Density, by material and method

bracewellite (CrO(OH)): lab: 4.47 g/cm³ (bracewellite, single crystal); 4.286 g/cm³ (bracewellite, X-ray density) | calculated: r²SCAN+U 4.32 g/cm³; r2SCAN meta-GGA 4.334 g/cm³; r²SCAN+rVV10 4.41 g/cm³; DFT (PBE) 4.253 g/cm³; r²SCAN+U+rVV10 4.37 g/cm³
low-cristobalite AlPO4 (C2221): lab: 2.28 g/cm³ (orthorhombic (pseudotetragonal), calculated from X-ray cell) | calculated: r²SCAN0 2.27 g/cm³; r²SCAN+U 2.3 g/cm³; r2SCAN meta-GGA 2.3 g/cm³; DFT-LDA 2.359 g/cm³; DFT (PBEsol) 2.203 g/cm³; HSE06 hybrid DFT 2.14 g/cm³; DFT (PBE) 2.14 g/cm³
Eu3S4 (I-43d): lab: 6.26 g/cm³ (pycnometry) | calculated: r2SCAN meta-GGA 6.15 g/cm³
vacancy-ordered double perovskite Rb2ZrCl6 (Fm-3m): lab: 2.94 g/cm³ (298 K) | calculated: r2SCAN meta-GGA 2.96 g/cm³; r²SCAN+rVV10 3.1 g/cm³; DFT (PBE) 2.751 g/cm³; HSE06 hybrid DFT 2.83 g/cm³
AgInP2O7 (P21/c): lab: 4.67 g/cm³ (monoclinic, single crystal, calculated from X-ray cell) | calculated: r2SCAN meta-GGA 4.62 g/cm³
K3PdHS2O6Cl2 (Cmc21): lab: 2.757 g/cm³ (orthorhombic, single crystal, X-ray density); 2.69 g/cm³ (orthorhombic, single crystal) | calculated: r2SCAN meta-GGA 2.74 g/cm³
wolframite-type NaScW2O8: lab: 6.34 g/cm³ (single crystal) | calculated: r2SCAN meta-GGA 6.43 g/cm³
HgSb4S8 (C2/c): lab: 4.8 g/cm³ (livingstonite) | calculated: r²SCAN+rVV10 5 g/cm³
rock-salt CsF (Fm-3m): lab: 4.64 g/cm³ (single crystal); 4.627 g/cm³ (NaCl structure) | calculated: HSE06 hybrid DFT 4.51 g/cm³; r²SCAN0 4.71 g/cm³; PBE0 4.52 g/cm³; DFT (PBEsol) 4.773 g/cm³; DFT (PBE) 4.409 g/cm³; r²SCAN+rVV10 4.79 g/cm³; r2SCAN meta-GGA 4.64 g/cm³; r²SCANh 4.67 g/cm³
SiS2-type BeCl2: lab: 1.9 g/cm³ (orthorhombic); 1.899 g/cm³ (α' (metastable, orthorhombic body-centred, SiS2 type)) | calculated: r2SCAN meta-GGA 1.87 g/cm³; r²SCAN+D3 2.02 g/cm³; HSE06+D3 2.04 g/cm³; r²SCAN+rVV10 2.04 g/cm³; r²SCAN+D3(BJ) 2.049 g/cm³; PBE+D3(BJ) 2.002 g/cm³; r²SCAN0 1.86 g/cm³; optB86b-vdW 2.03 g/cm³
Ho3CuSnS7 (P63): lab: 6.01 g/cm³ (hexagonal, X-ray density) | calculated: r2SCAN meta-GGA 5.92 g/cm³; HSE06 hybrid DFT 5.94 g/cm³
Ce3CuSiS7 (P63): lab: 4.69 g/cm³ (hexagonal, single crystal, X-ray density from lattice parameters); 4.673 g/cm³ (hexagonal, X-ray density from lattice parameters) | calculated: r2SCAN meta-GGA 4.61 g/cm³
K2C2 (I41/acd): lab: 1.62 g/cm³ (X-ray) | calculated: r2SCAN meta-GGA 1.61 g/cm³; r²SCAN+rVV10 1.64 g/cm³; DFT (PBEsol) 1.653 g/cm³; HSE06 hybrid DFT 1.61 g/cm³
Ti3GeC2 (P63/mmc): lab: 5.55 g/cm³ (theoretical density from lattice parameters); 5.6 g/cm³ (312 MAX phase) | calculated: DFT (PBE) 5.366 g/cm³; r²SCAN+rVV10 5.45 g/cm³; r2SCAN meta-GGA 5.42 g/cm³; DFT (PBEsol) 5.536 g/cm³
Hf (Im-3m): lab: 12.61 g/cm³ (bcc, 2273 K) | calculated: DFT (PBEsol) 13.96 g/cm³; r2SCAN meta-GGA 13.38 g/cm³; DFT (PBE) 13.3 g/cm³
α-HgS: lab: 8.1 g/cm³ (trigonal, red, 293 K); 8.17 g/cm³ (red, hexagonal, 298 K) | calculated: rVV10 7.64 g/cm³; rev-vdW-DF2 7.954 g/cm³; r2SCAN meta-GGA 7.602 g/cm³; r²SCAN+rVV10 8.11 g/cm³; PBE+D3(BJ) 8.112 g/cm³; HSE06+D3 7.599 g/cm³; DFT (PBEsol) 8.299 g/cm³; r²SCAN+D4 7.92 g/cm³